Simulation summary

Bi3 Na3 S2 Se4 (P-3m1)
functional: DD-r²SCANH with spin-orbit coupling
excess of the least direct gap over the band gap by DD-r2SCANH: 0.15 eV